Simulation summary

InPt5P in P4/mmm, wavelength: 633, thickness: 10 by r2SCAN => minimum plasma frequency over polarization directions 3.24 eV, reflectance at 633 nm 58 %, plasmonic quality factor −ε_1/ε_2 at 633 nm 0.00, lightness L* 81, CIELAB red–green component 0.00, b* 0.00
InMg2Li in Fm-3m, wavelength: 250, thickness: 10 by PBE => minimum plasma frequency over polarization directions 4.92 eV, reflectance at 250 nm 85 %, plasmonic quality factor −ε_1/ε_2 at 250 nm 4.63, lightness L* 93, CIELAB red–green component 0.00, b* -1